DFT results

Calculations on the gas-phase ion-pair formation e⁻ + BH2(SMe) → BH2⁺ + SMe⁻ + e⁻ with CCSD(T)//ωB97X-D3(BJ) (remark: not checked against measurements) yield a thermochemical threshold energy at 0 K of 11.16 eV. With r²SCAN on HSE06 geometries, we obtain for a Mn dopant on a Hf site in m-HfO₂ (charge 0, spin 3/2, about C1 symmetry, nucleus: O with 1 Mn at 1.86 Å and 2 Hf at 2.08 to 2.09 Å, 1.86 Å from the atom with the most spin) (remark: in a test radical the isotropic part was over 25% off the all-electron value) an isotropic ¹⁷O hyperfine coupling a of -0.50 MHz and an axial ¹⁷O hyperfine coupling b (A∥ = a + 2b) of 4.60 MHz. Calculations on an In atom (neighbours O at 2.08, 2.17, 2.21, 2.23, 2.28 and 2.37 Å; nearest metal Zn at 3.11 Å; 6.29 Å from the defect) at an O vacancy holding one H (charge 0; as H on metal; the missing O was bonded to 3 Ga; nearest metals Ga at 1.9 Å, Ga at 1.9 Å, Ga at 2.5 Å, Ga at 3.3 Å and Ga at 3.3 Å) in amorphous multicomponent oxide with In, Ga and Zn cations in a mole ratio of 1:3:2 with HSE06 on r²SCAN geometries (remark: not checked against measurements; a learned potential made the glass; this method's Ga and In couplings were 30 to 70% too small in two measured radicals; the isotropic part lacks core polarization; this form is never the stable one in HSE06) yield an isotropic ¹¹⁵In hyperfine coupling of 44.2 MHz, a principal ¹¹⁵In hyperfine value (smallest in size) of 43.4 MHz, a principal ¹¹⁵In hyperfine value (middle in size) of 43.9 MHz and a principal ¹¹⁵In hyperfine value (largest in size) of 45.4 MHz. Calculations on a Hf atom (bonded to 4 O at 2.02 to 2.34 Å and 1 Ti at 2.87 Å; 2.6 Å into the monoclinic HfO2(001) from the electrode's outer plane) in a stack of monoclinic HfO₂(001) sandwiched between TiN(111) electrodes with LAK ΔSCF on r²SCAN geometries (remark: atoms' shifts narrowly missed their lab check; one small model of the interface; the oxide's binding energies are probably too high) yield a difference of the Hf 4f binding energy from that of gaseous HfF4 (the solid's counted from the Fermi level, and the gas's from the vacuum level) of -9.61 eV. With HSE06 on r²SCAN+rVV10 geometries, we obtain for monoclinic (P21/c) ZrO2 with Al on 6.25% of the cation sites and compensating vacancies on 1.56% of the O sites (clamped to the polar phase's (001) plane at -1% biaxial strain, in its own lowest orientation, one quasi-random Zr30Al2O63 cell) (remark: not checked against measurements) a highest filled level relative to the polar Pca21 film's (aligned at the anions) of -0.07 eV and a lowest empty level relative to the polar Pca21 film's (aligned at the anions) of -0.04 eV. Calculations on a Si atom (in F3Si; bonded to 3 F, and to Si of the surface) of reacted SiF4 (split into F3Si (on Si) and F (on Si)) on bare Si(100), with buckled dimers (p(2×2)) (coverage 0.85 per nm²) with r²SCAN ΔSCF on r²SCAN+rVV10 geometries (remark: its lab check passed, but had no case like this; other products may be lower) yield a core-level Si 2p3/2 binding energy (from the vacuum level of the adsorbate-free surface, calibrated to one measured line) of 107.93 eV, a core-level Si 2p3/2 binding-energy shift (relative to the substrate's own line) of 3.69 eV, an initial-state part of the Si 2p3/2 shift (relative to the substrate's own line) of 1.86 eV and a final-state (screening) part of the Si 2p3/2 shift (relative to the substrate's own line) of 1.83 eV. Calculations on Si-doped monoclinic Hf₀.₅Zr₀.₅O₂ (P21/c) with 6.25% of cation sites substituted (epitaxial constraint: polar phase (001), biaxial strain +3%, orientation of lowest energy for this phase, 1 SQS, Hf₁₅Zr₁₅Si₂O₆₄) with r²SCAN+rVV10 yield a mean Bader charge of Si of 3.29 e, a mean Bader charge of Hf of 2.73 e, a mean Bader charge of Zr of 2.68 e and a mean Bader charge of O of -1.37 e. With transition-state theory on r²SCAN+rVV10, we obtain for the reaction As-As + H2O → As-OH + H-As of one molecule with one As-As bond in amorphous As2Se3 (at one 2.55 Å bond picked as typical, with the attacked As bonded to 2 Se and 1 As, and the leaving As to 2 Se and 1 As at angles of 101° and 103° to the bond) (remark: not checked against measurements; a learned potential made the glass; the attacked bond doesn't fully break; no tunnelling or back reaction) a log10 of the prefactor in s⁻¹ (including the zero-point term, 25 °C) of 14.1, a log10 of the rate constant in s⁻¹ (once the molecule is beside the bond, 400 °C) of -6.1, a log10 of the rate per bond in s⁻¹ (in equilibrium with the gas at 1 bar, 400 °C) of -8.2, a log10 of the prefactor in s⁻¹ (including the zero-point term, 400 °C) of 12.8, a log10 of the rate constant in s⁻¹ (once the molecule is beside the bond, 900 °C) of 1.5 and a log10 of the rate per bond in s⁻¹ (in equilibrium with the gas at 1 bar, 900 °C) of -2.2.